Q: What does r2SCAN with hybrid band edges give for amorphous Ta0.9In0.1O2.4 in contact with GaN (remark: a learned potential made the glass; this method failed a lab check: barrier for electrons)?
A: The electron barrier is 1.313 eV.

Q: What does r2SCAN+rVV10 give for PdP2O6 (210) on a Zn2SiO4 (21-31) substrate?
A: The work of separation is 0.90 J/m², the shortest distance across is 1.94 Å and the interface dipole is 0.80 eV.

Q: What does r2SCAN+rVV10 with HSE06 band edges give for cubic HfO2 (111) covered by Nb3Te (111) (remark: this method failed a lab check: a barrier's change between two metals on one substrate)?
A: The electron barrier is 1.21 eV and the hole barrier is 4.22 eV.

Q: What does r2SCAN+rVV10 with HSE06 band edges give for the Rb2S (110)/ZnSe (110) heterointerface?
A: The valence offset (film less substrate) is -0.49 eV and the conduction offset (film less substrate) is 0.13 eV.

Task: estimate the HSE06 with spin–orbit coupling result for the GaSb0.8125As0.1875/GaSb0.3125As0.6875 interface grown on InP(001).
Answer: electron barrier from the first layer into the second -0.339 eV, hole barrier from the first layer into the second 0.337 eV, calculated first layer's gap 0.630 eV and calculated second layer's gap 0.628 eV

Task: estimate the r2SCAN+rVV10 result for Lu2WO6 (001) on a t-ZrO2 (100) substrate.
Answer: work of separation 3.02 J/m², shortest distance across 1.87 Å and interface dipole 1.07 eV

Task: estimate the r2SCAN+rVV10 result for Fd-3m SrPd2(111) on P41212 SiO2(101).
Answer: shortest distance across 2.17 Å and interface dipole -3.84 eV

Q: What does r²SCAN give for Si→N substitution at the PtSi(001)/Si(001) junction interface (0.84×10¹⁴ per cm²) (remark: another sort of site lies lower; the Fermi level reaches a band edge; an idealized interface; this method failed its lab check)?
A: The electron barrier is 0.79 eV and the hole barrier is -0.01 eV.